Computed values

Formula; Symmetry; Case; Method; Remark; Result
diffusion of the pair of substitutional Ta and a vacancy on Ni sites along the Σ3 (112)[1-10] symmetric tilt grain boundary in CsCl-type NiAl; -; -; RPBE; "not checked against measurements; a path might leave an antisite behind; a lower path may exist"; "migration energy along [1-10] 2.51 eV; migration energy along [11-1] 2.65 eV; lowest activation energy for migration along the boundary minus that in the bulk 0.14 eV; migration barrier in the easiest direction minus the bulk's, plus the segregation energy -0.69 eV"
Ti2AlN; P63/mmc, hexagonal; diffusion of interstitial Pt; RPBE on r²SCAN geometries; not checked against measurements; "migration energy in the (001) plane 0.28 eV; highest saddle-point energy along the Pt diffusion path relative to bulk Pt 0.50 eV"
diffusion of the O self-interstitial along the Σ13 (510)[001] symmetric tilt grain boundary in rock-salt MgO; -; charge -2; HSE; "the same calculation in r2SCAN missed its lab check; no finite-size charge correction"; migration energy along [001] 0.50 eV
RuSi; Pm-3m, cubic; vacancy-mediated Ta diffusion, on Ru's site, paired with a vacancy of Ru; PBEsol on r²SCAN geometries; "not checked against measurements; an upper bound; activation energies built on it missed their lab check"; "barrier to long-range 3D migration 3.35 eV; maximum saddle-point energy of the dopant-moving jumps, with the lowest dopant–vacancy pair as zero 2.52 eV"
diffusion of the interstitial F along the coincidence interface of tetragonal MoSi2(110) with Ti-terminated TiN(111); -; matched at 4:9 surface cells, rotated by 0.1°, TiN strained by 0.9% and 0.6%; r²SCAN; "this method missed its lab check; an idealized interface"; "migration energy along [-111] 1.63 eV; migration barrier in the plane, perpendicular to [-111] 1.63 eV; lowest activation energy for migration along the boundary minus that in the bulk 1.16 eV; migration barrier in the easiest direction minus the bulk's, plus the segregation energy -2.96 eV"
V2AlC; P63/mmc, hexagonal; vacancy-mediated Be diffusion, on Al's site, paired with a vacancy of Al; r²SCAN; "not checked against measurements; activation energies built on it missed their lab check"; "migration energy in the (001) plane 0.88 eV; maximum saddle-point energy of the dopant-moving jumps, with the lowest dopant–vacancy pair as zero 0.79 eV"
diffusion of the pair of substitutional C and a vacancy on Si sites in bulk fluorite CoSi2; -; -; GGA-PBEsol; not checked against measurements; barrier to migration 1.37 eV
Ta2C; P-3m1; Rh migration by the interstitial mechanism; RPBE on r²SCAN geometries; not checked against measurements; "migration energy in the (001) plane 3.30 eV; upper bound on the 3D migration barrier 3.66 eV; highest saddle-point energy along the Rh diffusion path relative to bulk Rh 8.23 eV"